First-principles data

Compound	Symmetry	Case	Method	V/N [Å³/atom]
Al2 Pb1 S4	Cccm	+2% equibiaxial strain in (001)	PET-OMat-S (machine-learned potential)	24.4
Pb1 S1 Sn1 Te1	P4/mmm	-	optB88-vdW	31.5